Calculated properties

compound & system & functional & remark & Cl-C distance at the transition state (a bond that the reaction breaks) [Å] & lower bound on the transition state's imaginary frequency [cm-1] \\
\hline
tetragonal SrTiO$_{3}$(001) (clean, SrO-terminated) & etch step CCl4(g) → CCl3 (on 1 Sr) + Cl (on 2 Sr), where the CCl3 is held only through its Cl, with no bond from its C to the surface (CCl4 breaking its C-Cl bond), simulation cell with a 1.21 nm² cross-section parallel to the surface & r2SCAN+rVV10 & a structure isn't fully relaxed & 3.13 & 84 \\